1. Ir6NiRu (Cmmm): optB88-vdW (remark: doubtful: it includes the strain energy of another functional's geometry) alloy formation enthalpy from the I4/mmm parent compounds Ir3Ni and Ir3Ru 10.74 meV atom⁻¹